Simulation summary

According to SCAN, Nb3V2Zn (Cmmm, no. 65) (remark: doubtful: it includes the strain energy of another functional's geometry) has an energy of mixing ΔE_mix (reference states: V5Zn and Nb5Zn, both in space group Cmmm) of 28.55 meV/atom.
According to PET-OMat-S (machine-learned potential), MgHfPd2 (Fm-3m, no. 225) (biaxially strained by +1% in the (111) plane) has a lowest zone-centre optic mode frequency (negative when imaginary) of 80.55 cm-1.
According to DFT-r2SCAN, Ru2Al2Ge (P-3m1) has an E_form of -0.41 eV/atom.
According to DFT (LDA), GaAlSTe2 (Cc, no. 9) has an E_form of -0.56 eV/atom.
At the DFT-PBEsol level, ScInGa2N4 (I-4) (on the lattice of YInGa2N4) (remark: without LO-TO splitting) shows a highest optical phonon frequency at Γ of 573 cm-1.
At the DFT-HSE06 level, WRu3Al2 (P4/mmm, no. 123) ((100) in-plane biaxial strain of +2%, no out-of-plane cell relaxation) (remark: without LO-TO splitting) shows a highest optical phonon frequency at Γ of 367 cm-1.
According to DFT-r2SCAN, Ca2N2F (C2/c, no. 15) (biaxially strained by +2% in the (001) plane) has a lowest zone-centre optic mode frequency (negative when imaginary) of 142.3 cm-1.
According to DFT-PBEsol, NbCuZn (Cmcm) has a longitudinal acoustic velocity (polycrystalline average) of 5.438 km/s, a speed of sound (shear waves, polycrystal) of 2.741 km/s and a Debye temperature from elastic constants of 377.8 K.
At the DFT-PBEsol level, RbCs2TeF (P4/mmm, no. 123) shows an E_form of -1.69 eV/atom.
According to DFT-PBEsol, BaIrPdO6 (P312, no. 149) ((0001) in-plane biaxial strain of -2.4%, no out-of-plane cell relaxation) (remark: doubtful: two programs disagree under PBEsol) has a density of electronic states g(E) within roughly 0.2 eV on either side of the Fermi level of 0.446 states/eV per atom.
At the optB86b-vdW level, Ag3CoAl4 (P4/mmm, no. 123) shows a density of electronic states g(E) within roughly 0.2 eV on either side of the Fermi level of 0.400 states/eV per atom, a spin polarization near EF of -15.14 % and a maximum local spin moment of 0.555 μ_B.
According to DFT-PBEsol, BaIrNiCu (R3m, no. 160) (biaxially strained by +1.6% in the (0001) plane) has a V/N of 21.0 Å³/atom.
At the MGGAC level, PdAu2In (P4/mmm) shows a density of electronic states g(E) within roughly 0.2 eV on either side of the Fermi level of 0.379 states/eV per atom and a ⟨vF⟩ of 7.982 10⁵ m/s.
According to DFT-r2SCAN, Ag3LuBr6 (R3, no. 146) (fixed Na3LuBr6 cell) has a lowest zone-centre optic mode frequency (negative when imaginary) of 18.97 cm-1, a relative permittivity εr (electronic contribution, averaged over directions) of 3.805, a n_avg (long-wavelength limit, mean over directions) of 1.951 and a signed birefringence (nε − nω) of -0.211.
At the DFT-r2SCAN level, Ag4PbSiS6 (Cm) shows a largest normal-mode wavenumber at the simulation cell's Brillouin-zone center of 526.0 cm-1 and an energy of mixing ΔE_mix (reference states: Ag2PbS3 and Ag2SiS3, both in space group Cmc21) of 2.142 meV/atom.
At the DFT-r2SCAN level, Y2CuIn (Fm-3m) (remark: without LO-TO splitting) shows a highest optical phonon frequency at Γ of 153 cm-1.